Simulation summary

crystal	system	theory	highest force resisting the escape of H from the surface [eV/Å]	hydrogen height increase Δh at peak force [angstrom]	off-normal flight angle at the point of H escape [°]	E_kin,∥(H) on clearing the surface [eV]	total kinetic energy of the slab atoms at the moment the H comes clear [eV]	maximum substrate atom displacement at the moment of H escape [angstrom]
α-quartz SiO2(0001) with 9.7 geminal silanols per nm²	recoil ejection of H from the surface, kick along the outward normal to the H atom, which has 1 H-O bond to the surface and is outermost, 1.44 nm² cell at 0 K, one trajectory after a recoil of 7.591 eV	r2SCAN molecular dynamics	5.17	1.15	63	1.37	0.14	0.19